| crystal | space group | theory | mean atomic volume [Å³/atom] |
|---|---|---|---|
| CoHfBr6 | P-31c | r2SCAN+U+rVV10 | 28.7 |
| Ni2PdCu9 | P4/mmm | r2SCAN | 11.6 |
| SrPdPt2 | R-3m | r2SCAN | 19.2 |
| LaRh5SbP2 | P4/mmm | r2SCAN | 18.4 |
| Li2MnGeSe4 | Pmn2_1 | r2SCAN | 24.0 |
| Mg3Zr | P4/nmm | r2SCAN | 22.8 |
| GeB4O7 | Pmn2_1 | r2SCAN | 8.3 |
| Na2GaAlTe4 | I-4 | r2SCAN+rVV10 | 32.9 |
| SrPdCuAl | R3m | r2SCAN | 21.9 |
| In3GaSb4 | P-43m | r2SCAN+rVV10 | 33.0 |
| Np4PuS10 | I4/m | r2SCAN | 22.8 |
| Ca6Sn2O | P-3m1 | r2SCAN | 26.4 |
| FeGeOTe | P4/nmm | r2SCAN | 18.3 |
| Rb2Mg3SiAs4 | C222 | r2SCAN+rVV10 | 26.5 |
| LiSeH | Ama2 | r2SCAN | 18.4 |
| V3IrPt2 | P4/mmm | r2SCAN | 14.0 |